DFT results

r²SCAN+rVV10 gives the reaction Si-O + HCl → Si-Cl + H-O of one molecule with one Si-O bond in non-crystalline SiOCN with 11 atom % H (represented by Si₄₀O₄₀N₁₈C₁₀H₁₄) (at one 1.66 Å bond picked as typical, with the attacked Si bonded to 2 O, 1 N and 1 C, and the leaving O to 2 Si at an angle of 120° to the bond, with the molecule beside it, before it reacts) (remark: the glass is a bond-switching model) a distance between the attacked Si and the leaving O of 1.68 Å, an interatomic distance from the attacked Si center to the Cl of the reacting molecule of 3.84 Å, an internuclear distance r from the transferred H to the Cl of the attacking molecule of 1.31 Å and a distance between the leaving O and the transferred H of 1.73 Å. r²SCAN+rVV10 predicts that the reaction Si-O + NH3 → Si-NH2 + H-O of one molecule with one Si-O bond in amorphous-phase HfSiO₄ (in the product formed at one bond taken as typical, 1.59 Å long, attacked Si 4-fold coordinated by O, leaving O attached to 1 Si and 1 Hf at 157° from the bond) (remark: a learned potential made the glass; other bonds change too; the attacked bond doesn't fully break) has a distance between the attacked Si and the leaving O of 1.86 Å, an interatomic distance from the attacked Si center to the N of the reacting molecule of 1.88 Å, an internuclear distance r from the transferred H to the N of the attacking molecule of 3.25 Å and a distance between the leaving O and the transferred H of 0.97 Å.